Calculated properties

LAK gives IrGe2 [I4/mcm] a density of states within about 0.2 eV of the Fermi level of 0.325 states/eV per atom and an energy relative to the Fm-3m structure of 175.6 meV/atom. PET-OMat-S+D3(BJ) (machine-learned potential) predicts that CdSrAsI [R-3m] (ε_biax = -1% in the (0001) plane) has a lowest optical phonon at the zone centre (negative if imaginary) of 27.09 cm⁻¹. DFT (PBEsol) gives Al2CO (aluminum monoxycarbide) [R-3m] a lowest optical phonon at the zone centre (negative if imaginary) of 146.5 cm⁻¹. r2SCAN+rVV10 gives Ca2PbI6 [C2/m] a mean electron mass of 0.61 m_e. r2SCAN+D3(BJ) predicts that Sn2ZrS2Se4 [P3m1] has a hole mass (harmonic mean over directions) of 0.616 m_e. hybrid DFT (HSE06) predicts that MnFe2Pt3 [P4/mmm] (remark: not the ground state) has a density of states within about 0.2 eV of the Fermi level of 0.321 states/eV per atom, a spin polarisation near the Fermi level of -37.89 % and a largest spin moment on one atom of 4.380 μB. DFT (PBEsol) gives Nb2YLaO8 [I-4] a highest zone-centre vibration of the computed cell of 790.8 cm⁻¹. hybrid DFT (HSE06) predicts that Al4Ag [C2/m] has a volume of 17 Å³/atom.